Relaxed structures from a DFT study of Zr on Ti's site at the coherent twin boundary through the cations on (111) in TiN (Fm-3m)

They can include metastable forms and reference structures, such as a clean host or a free molecule. Learned potentials proposed many of the starting structures, and made any amorphous part.

A guest at one site (N126Ti125Zr), relaxed in r2SCAN:
252
Lattice="8.9782 0 0 -4.4891 7.7754 0 0 0 34.3876" pbc="T T T"
Ti 1.496 0.864 1.144
Ti 4.489 0.863 1.141
Ti 7.482 0.863 1.141
Ti 0 3.456 1.141
Ti 2.992 3.456 1.141
Ti 5.985 3.456 1.142
Ti -1.496 6.048 1.141
Ti 1.496 6.048 1.144
Ti 4.489 6.048 1.141
N -0.001 1.728 2.357
N 2.994 1.728 2.357
N 5.985 1.729 2.356
N -1.497 4.319 2.356
N 1.496 4.32 2.357
N 4.49 4.319 2.356
N -2.993 6.91 2.357
N 0 6.911 2.357
N 2.992 6.911 2.357
Ti 0 0 3.569
Ti 2.993 0 3.569
Ti 5.985 0.004 3.571
Ti -1.496 2.592 3.57
Ti 1.496 2.592 3.569
Ti 4.489 2.592 3.57
Ti -2.993 5.184 3.57
Ti -0.003 5.182 3.571
Ti 2.996 5.182 3.571
N 1.496 0.864 4.803
N 4.493 0.863 4.806
N 7.478 0.863 4.806
N -0.001 3.46 4.806
N 2.994 3.46 4.806
N 5.985 3.456 4.81
N -1.493 6.044 4.806
N 1.496 6.048 4.801
N 4.486 6.044 4.806
Ti -0.014 1.736 6.006
Ti 3.007 1.736 6.006
Ti 5.985 1.731 6.035
Ti -1.499 4.318 6.035
Ti 1.496 4.321 6.032
Ti 4.492 4.318 6.035
Ti -2.993 6.895 6.006
Ti 0.001 6.911 6.032
Ti 2.991 6.911 6.032
N 1.496 2.632 7.195
N 4.493 2.594 7.223
N 7.478 2.594 7.223
N 0.002 5.185 7.223
N 2.99 5.185 7.223
N 5.985 5.179 7.223
N -1.461 7.755 7.195
N 1.496 7.773 7.223
N 4.454 7.755 7.195
Zr 1.496 0.864 8.525
Ti 4.516 0.866 8.525
Ti 7.455 0.866 8.525
Ti -0.015 3.478 8.525
Ti 3.008 3.478 8.525
Ti 5.985 3.456 8.526
Ti -1.485 6.023 8.525
Ti 1.496 6.048 8.526
Ti 4.477 6.023 8.525
N 4.493 2.594 9.828
N 7.478 2.594 9.828
N 0.002 5.185 9.828
N 2.99 5.185 9.828
N 5.985 5.179 9.828
N 1.496 7.773 9.828
N 1.496 2.633 9.855
N -1.461 7.755 9.855
N 4.454 7.755 9.855
Ti -0.014 1.736 11.044
Ti 3.007 1.736 11.044
Ti 5.985 1.731 11.016
Ti -1.499 4.318 11.016
Ti 1.496 4.321 11.019
Ti 4.492 4.318 11.016
Ti -2.993 6.895 11.044
Ti 0.001 6.911 11.019
Ti 2.991 6.911 11.019
N 1.496 0.864 12.248
N 4.493 0.863 12.244
N 7.478 0.863 12.244
N -0.001 3.46 12.244
N 2.994 3.46 12.244
N 5.985 3.456 12.241
N -1.493 6.044 12.244
N 1.496 6.048 12.25
N 4.486 6.044 12.244
Ti 0 0 13.482
Ti 2.993 0 13.482
Ti 5.985 0.004 13.48
Ti -1.496 2.592 13.481
Ti 1.496 2.592 13.482
Ti 4.489 2.592 13.481
Ti -2.993 5.184 13.481
Ti -0.003 5.182 13.48
Ti 2.996 5.182 13.48
N -0.001 1.728 14.694
N 2.994 1.728 14.694
N 5.985 1.729 14.695
N -1.497 4.319 14.695
N 1.496 4.32 14.693
N 4.49 4.319 14.695
N -2.993 6.91 14.694
N 0 6.911 14.693
N 2.992 6.911 14.693
Ti 1.496 0.864 15.906
Ti 4.489 0.864 15.91
Ti 7.482 0.864 15.91
Ti 0 3.456 15.91
Ti 2.992 3.456 15.91
Ti 5.985 3.456 15.908
Ti -1.496 6.048 15.91
Ti 1.496 6.048 15.906
Ti 4.489 6.048 15.91
N 0 0 17.133
N 2.992 0 17.133
N 5.985 0 17.132
N -1.496 2.592 17.132
N 1.496 2.591 17.133
N 4.489 2.592 17.132
N -2.993 5.184 17.132
N 0 5.184 17.132
N 2.993 5.184 17.132
Ti 0 1.728 18.356
Ti 2.993 1.728 18.356
Ti 5.985 1.728 18.356
Ti -1.497 4.319 18.356
Ti 1.496 4.32 18.356
Ti 4.49 4.319 18.356
Ti -2.993 6.911 18.356
Ti 0.001 6.911 18.356
Ti 2.992 6.911 18.356
N 1.496 0.864 19.57
N 4.489 0.864 19.571
N 7.482 0.864 19.571
N 0 3.456 19.571
N 2.993 3.456 19.571
N 5.985 3.456 19.571
N -1.496 6.048 19.571
N 1.496 6.048 19.571
N 4.489 6.048 19.571
Ti 0.001 0 20.784
Ti 2.992 0 20.784
Ti 5.985 0 20.783
Ti -1.497 2.592 20.784
Ti 1.496 2.591 20.784
Ti 4.489 2.592 20.784
Ti -2.993 5.183 20.784
Ti 0 5.184 20.783
Ti 2.993 5.184 20.783
N 0 1.728 22.02
N 2.993 1.728 22.02
N 5.985 1.728 22.02
N -1.496 4.32 22.02
N 1.496 4.32 22.02
N 4.489 4.32 22.02
N -2.993 6.911 22.02
N 0 6.911 22.02
N 2.992 6.911 22.02
Ti 1.496 0.864 23.239
Ti 4.489 0.864 23.239
Ti 7.482 0.864 23.239
Ti 0 3.455 23.239
Ti 2.993 3.455 23.239
Ti 5.985 3.456 23.24
Ti -1.497 6.048 23.239
Ti 1.496 6.048 23.24
Ti 4.489 6.048 23.239
N 0 0 24.426
N 2.993 0 24.426
N 5.985 0 24.426
N -1.496 2.592 24.426
N 1.496 2.592 24.426
N 4.489 2.592 24.426
N -2.993 5.183 24.426
N 0 5.184 24.426
N 2.993 5.184 24.426
Ti 0 1.728 25.719
Ti 2.993 1.728 25.719
Ti 5.985 1.728 25.719
Ti -1.496 4.32 25.719
Ti 1.496 4.32 25.719
Ti 4.489 4.32 25.719
Ti -2.993 6.911 25.719
Ti 0 6.911 25.719
Ti 2.993 6.911 25.719
N 0 0 27.012
N 2.993 0 27.012
N 5.985 0 27.012
N -1.497 2.592 27.012
N 1.496 2.592 27.012
N 4.489 2.592 27.012
N -2.993 5.183 27.012
N 0 5.184 27.012
N 2.993 5.184 27.012
Ti 1.496 0.864 28.199
Ti 4.489 0.864 28.2
Ti 7.482 0.864 28.2
Ti 0 3.456 28.2
Ti 2.993 3.456 28.2
Ti 5.985 3.456 28.199
Ti -1.497 6.048 28.2
Ti 1.496 6.048 28.198
Ti 4.489 6.048 28.2
N 0 1.728 29.418
N 2.993 1.728 29.418
N 5.985 1.728 29.418
N -1.496 4.32 29.418
N 1.496 4.32 29.418
N 4.489 4.32 29.418
N -2.993 6.911 29.418
N 0 6.911 29.418
N 2.992 6.911 29.418
Ti 0 0 30.655
Ti 2.992 0 30.655
Ti 5.985 0 30.655
Ti -1.497 2.592 30.655
Ti 1.496 2.591 30.655
Ti 4.489 2.592 30.655
Ti -2.993 5.183 30.655
Ti 0 5.184 30.655
Ti 2.993 5.184 30.655
N 1.496 0.864 31.868
N 4.489 0.864 31.868
N 7.482 0.864 31.868
N 0 3.456 31.868
N 2.993 3.456 31.868
N 5.985 3.456 31.868
N -1.496 6.048 31.868
N 1.496 6.048 31.867
N 4.489 6.048 31.868
Ti 0 1.728 33.082
Ti 2.993 1.728 33.082
Ti 5.985 1.728 33.082
Ti -1.497 4.319 33.082
Ti 1.496 4.32 33.083
Ti 4.489 4.319 33.082
Ti -2.993 6.911 33.082
Ti 0.001 6.911 33.083
Ti 2.992 6.911 33.083
N 0 0 34.306
N 2.992 0 34.306
N 5.985 0 34.306
N -1.496 2.592 34.306
N 1.496 2.591 34.306
N 4.489 2.592 34.306
N -2.993 5.184 34.306
N 0 5.184 34.306
N 2.993 5.184 34.306

A guest at one site (N126Ti125Zr), relaxed in r2SCAN:
252
Lattice="8.9782 0 0 -4.4891 7.7754 0 0 0 34.3876" pbc="T T T"
Zr 1.496 0.864 1.152
Ti 4.525 0.864 1.156
Ti 7.446 0.864 1.156
Ti -0.018 3.487 1.156
Ti 3.011 3.487 1.156
Ti 5.985 3.456 1.151
Ti -1.479 6.016 1.156
Ti 1.496 6.048 1.159
Ti 4.471 6.016 1.156
N 5.985 1.733 2.386
N -0.044 1.753 2.414
N 3.037 1.753 2.414
N -1.501 4.317 2.386
N 1.496 4.321 2.377
N 4.493 4.317 2.386
N -2.993 6.86 2.414
N 0.001 6.911 2.377
N 2.992 6.911 2.377
Ti 1.496 2.611 3.626
Ti 4.491 2.593 3.597
Ti 7.48 2.593 3.597
Ti 0.004 5.186 3.597
Ti 2.989 5.186 3.597
Ti 5.985 5.181 3.597
Ti -1.48 7.766 3.626
Ti 1.496 7.771 3.597
Ti 4.472 7.766 3.626
N 1.496 0.864 4.839
N 4.495 0.866 4.842
N 7.476 0.866 4.842
N -0.005 3.459 4.842
N 2.997 3.459 4.842
N -1.496 6.042 4.842
N 1.496 6.048 4.839
N 4.488 6.042 4.842
N 5.985 3.456 4.852
Ti 0.002 1.727 6.059
Ti 2.991 1.727 6.059
Ti 5.985 1.722 6.062
Ti -1.492 4.322 6.062
Ti 1.496 4.319 6.058
Ti 4.484 4.322 6.062
Ti -2.993 6.914 6.059
Ti 0 6.912 6.058
Ti 2.993 6.912 6.058
N 2.994 -0.001 7.248
N 8.977 -0.001 7.248
N -1.497 2.592 7.248
N 1.496 2.593 7.248
N 4.489 2.592 7.248
N -2.993 5.183 7.248
N 0.002 5.185 7.249
N 2.991 5.185 7.249
N 1.496 7.773 7.249
Ti 1.496 0.864 8.54
Ti 4.489 0.864 8.541
Ti 7.482 0.864 8.541
Ti 0 3.456 8.541
Ti 2.993 3.456 8.541
Ti 5.985 3.456 8.54
Ti -1.497 6.047 8.541
Ti 1.496 6.048 8.54
Ti 4.489 6.047 8.541
N 0 0 9.833
N 2.993 0 9.833
N 5.985 0 9.834
N -1.497 2.592 9.833
N 1.496 2.592 9.833
N 4.489 2.592 9.833
N -2.993 5.183 9.833
N 0 5.184 9.834
N 2.993 5.184 9.834
Ti 0.001 1.727 11.02
Ti 2.992 1.727 11.02
Ti 5.985 1.727 11.02
Ti -1.496 4.32 11.02
Ti 1.496 4.32 11.02
Ti 4.489 4.32 11.02
Ti -2.993 6.912 11.02
Ti 0 6.911 11.02
Ti 2.993 6.911 11.02
N 1.496 0.864 12.239
N 4.489 0.864 12.239
N 7.482 0.864 12.239
N 0 3.456 12.239
N 2.993 3.456 12.239
N 5.985 3.456 12.238
N -1.496 6.047 12.239
N 1.496 6.048 12.239
N 4.489 6.047 12.239
Ti 0 0 13.476
Ti 2.993 0 13.476
Ti 5.985 0 13.476
Ti -1.496 2.592 13.476
Ti 1.496 2.592 13.476
Ti 4.489 2.592 13.476
Ti -2.993 5.183 13.476
Ti 0 5.184 13.476
Ti 2.993 5.184 13.476
N 0 1.728 14.688
N 2.993 1.728 14.688
N 5.985 1.728 14.688
N -1.496 4.32 14.688
N 1.496 4.32 14.688
N 4.489 4.32 14.688
N -2.993 6.911 14.688
N 0 6.911 14.688
N 2.993 6.911 14.688
Ti 1.496 0.864 15.902
Ti 4.489 0.864 15.902
Ti 7.482 0.864 15.902
Ti 0 3.456 15.902
Ti 2.993 3.456 15.902
Ti 5.985 3.456 15.902
Ti -1.496 6.047 15.902
Ti 1.496 6.048 15.902
Ti 4.489 6.047 15.902
N 0 0 17.126
N 2.993 0 17.126
N 5.985 0 17.126
N -1.496 2.592 17.126
N 1.496 2.592 17.126
N 4.489 2.592 17.126
N -2.993 5.184 17.126
N 0 5.184 17.126
N 2.993 5.184 17.126
Ti 0 1.728 18.349
Ti 2.993 1.728 18.349
Ti 5.985 1.728 18.349
Ti -1.496 4.32 18.349
Ti 1.496 4.32 18.349
Ti 4.489 4.32 18.349
Ti -2.993 6.912 18.349
Ti 0 6.911 18.349
Ti 2.993 6.911 18.349
N 1.496 0.864 19.564
N 4.489 0.864 19.564
N 7.482 0.864 19.564
N 0 3.456 19.564
N 2.993 3.456 19.564
N 5.985 3.456 19.564
N -1.496 6.047 19.564
N 1.496 6.048 19.564
N 4.489 6.047 19.564
Ti 0 0 20.776
Ti 2.993 0 20.776
Ti 5.985 0 20.776
Ti -1.496 2.592 20.776
Ti 1.496 2.592 20.776
Ti 4.489 2.592 20.776
Ti -2.993 5.184 20.776
Ti 0 5.184 20.776
Ti 2.993 5.184 20.776
N 0 1.728 22.013
N 2.993 1.728 22.013
N 5.985 1.728 22.013
N -1.496 4.32 22.013
N 1.496 4.32 22.013
N 4.489 4.32 22.013
N -2.993 6.911 22.013
N 0 6.911 22.013
N 2.993 6.911 22.013
Ti 1.496 0.864 23.232
Ti 4.489 0.864 23.232
Ti 7.482 0.864 23.232
Ti 0 3.456 23.232
Ti 2.993 3.456 23.232
Ti 5.985 3.456 23.232
Ti -1.496 6.048 23.232
Ti 1.496 6.048 23.231
Ti 4.489 6.048 23.232
N 0 0 24.418
N 2.993 0 24.418
N 5.985 0 24.419
N -1.496 2.592 24.419
N 1.496 2.592 24.418
N 4.489 2.592 24.419
N -2.993 5.184 24.419
N 0 5.184 24.419
N 2.993 5.184 24.419
Ti 0 1.728 25.711
Ti 2.993 1.728 25.711
Ti 5.985 1.728 25.711
Ti -1.497 4.319 25.711
Ti 1.496 4.32 25.712
Ti 4.49 4.319 25.711
Ti -2.993 6.912 25.711
Ti 0 6.911 25.712
Ti 2.993 6.911 25.712
N 0.001 0 27.004
N 2.992 0 27.004
N 5.985 0.001 27.004
N -1.496 2.592 27.004
N 1.496 2.591 27.004
N 4.489 2.592 27.004
N -2.993 5.184 27.004
N 0 5.183 27.004
N 2.993 5.183 27.004
Ti 1.496 0.864 28.196
Ti 4.489 0.863 28.19
Ti 7.482 0.863 28.19
Ti 0.001 3.456 28.19
Ti 2.992 3.456 28.19
Ti 5.985 3.456 28.191
Ti -1.496 6.048 28.19
Ti 1.496 6.048 28.19
Ti 4.489 6.048 28.19
N -0.002 1.729 29.41
N 2.995 1.729 29.41
N 5.985 1.73 29.409
N -1.498 4.318 29.409
N 1.496 4.32 29.41
N 4.491 4.318 29.409
N -2.993 6.909 29.41
N 0 6.911 29.41
N 2.992 6.911 29.41
Ti 0.002 0.001 30.647
Ti 2.991 0.001 30.647
Ti 5.985 0.004 30.646
Ti -1.495 2.591 30.647
Ti 1.496 2.59 30.647
Ti 4.487 2.591 30.647
Ti -2.993 5.186 30.647
Ti -0.004 5.181 30.646
Ti 2.996 5.181 30.646
N 1.496 6.048 31.849
N 1.496 0.864 31.862
N 4.495 0.862 31.859
N 7.476 0.862 31.859
N -0.001 3.462 31.859
N 2.994 3.462 31.859
N 5.985 3.456 31.861
N -1.492 6.043 31.859
N 4.485 6.043 31.859
Ti -0.018 1.738 33.052
Ti 3.01 1.738 33.052
Ti 5.985 1.732 33.085
Ti -1.5 4.318 33.085
Ti 1.496 4.323 33.082
Ti 4.492 4.318 33.085
Ti -2.993 6.891 33.052
Ti 0.003 6.91 33.082
Ti 2.99 6.91 33.082
N -1.497 2.592 34.312
N 1.496 2.643 34.276
N 4.49 2.592 34.312
N -2.993 5.183 34.312
N 0.004 5.186 34.305
N 2.989 5.186 34.305
N -1.452 7.75 34.276
N 4.445 7.75 34.276
N 1.496 7.771 34.305
